First-principles data

[mBEEF] FLiO3S (space group C2/m, No. 12), two-dimensional (2D) nanosheet, 2 layers: CBM depth below vacuum = 1.80 eV
[HSE06+D3(BJ)] Ge2Se10Sn3 (space group C2/m, No. 12), two-dimensional (2D) nanosheet, 2 layers: CBM depth below vacuum = 5.45 eV
[HSE] AsBa2BiHg (space group Cmc2_1, No. 36), (110) surface, 9.2 Å film: CBM depth below vacuum = 1.75 eV
[PBEsol+D3(BJ)] HgS3Zn2 (space group Fdd2, No. 43), (010) surface, 17.6 Å film: CBM depth below vacuum = 4.59 eV
[r²SCAN] CeKSe4 (space group P4/nbm, No. 125), (100) surface, 6.3 Å film: CBM depth below vacuum = 3.78 eV
[HSE] C3Mg2 (space group C2/m, No. 12), (010) surface, 11.6 Å film: CBM depth below vacuum = 2.11 eV
[HSE12] Cl6HfRb2, (10-11)-cut slab, about 12 Å thick ({111} on the underlying cubic axes): CBM depth below vacuum = 2.12 eV
[r²SCAN+rVV10] AgS2 (space group Fmmm), sheet, 2 layers: CBM depth below vacuum = 5.40 eV
[HSE] F6MgSn (space group R-3, No. 148), (11-20) surface, 10.6 Å film: CBM depth below vacuum = 3.98 eV
[HSE] Rb2ReCl6 (space group Fm-3m), (111) surface, 23.0 Å film (remark: not the ground state): CBM depth below vacuum = 3.56 eV
[HSE] Pb2SSe (space group P4/nmm, No. 129), (110) surface, 12.3 Å film: CBM depth below vacuum = 2.90 eV
[r²SCAN+D4] MgHg2Zn2Se5 (space group I-4m2), (100) surface, 6.2 Å film: CBM depth below vacuum = 4.11 eV
[LDA] chalcopyrite GaAlAs2 (space group I-42d), (110) surface, 18.0 Å film: CBM depth below vacuum = 4.27 eV
[LDA] OPoTh (space group P4/nmm, No. 129), two-dimensional (2D) nanosheet, 2 layers: CBM depth below vacuum = 4.68 eV
[GGA-PBEsol] Pb2S3Sn (space group Imm2, No. 44), (010) surface, 8.8 Å film: CBM depth below vacuum = 3.40 eV
[GGA-PBEsol] AuRbTe (space group P6_3/mmc, No. 194), (11-20) surface, 9.4 Å film: CBM depth below vacuum = 2.73 eV